First-principles data

amorphous SiO2 with 4.1 OH per nm², tetraisopropoxohafnium adsorbed on a full inhibitor layer of (dimethylamino)trimethylsilane (bound by SiMe3(NMe2) + H* → SiC3H9* + C2H7N; 2.8 per nm²), less one molecule per cell,, 1.45 nm² cell, gas at 10 Pa / transition-state theory on r2SCAN+rVV10 (remark: not checked against measurements; crowded by its periodic images; one patch of a glass that a learned potential made; the slab has a lower form; with estimated vibrations) / base-10 logarithm of the equilibrium fractional coverage of the intact adsorbate at 250 °C, without reactions -8.3
N occupying the oxygen site in underdense a-InGaZnO4 (ρ = 4.75 g cm⁻³), E_F at CBM, vs. ½N2 and ½O2, original O-site coordination: 1 Ga (1.82 Å) + 2 In (2.07, 2.17 Å) / HISS (remark: a learned potential made the glass; not checked against measurements, and a related check on crystals missed; a single hole may be bound too weakly; one site in one model) / defect formation energy, q = 0 4.76 eV